compound; space group; case; functional; surface energy [J/m²]
HNiOCl(11-20); #186; 8.3 Å thin film; PBEsol; 0.46
Sc6Sb3AsSe2(010); #12; 5.9 Å thin film; PET-OMat-S (machine-learned potential); 0.91
Ca2PbSnO6; P21/c; (010) surface, 11.6 Å film; SevenNet-0+D3(BJ) (machine-learned potential); 1.30
FeCo6Pd(11-20); #156; 5.0 Å thin film; r2SCAN; 2.15